First-principles data

Ba₂ZnSb₂ (Ibam)
functional: r²SCAN
compression modulus: 34 GPa

Ce2FeRu3 (R-3m)
functional: r²SCAN
compression modulus: 143 GPa

hexagonal close-packed titanium
functional: r²SCAN
compression modulus: 117 GPa
experimental value: bulk modulus = 107 GPa (hcp, polycrystal)

Hg₄SeS₃ (Pmn2₁)
functional: r2SCAN+rVV10
compression modulus: 56 GPa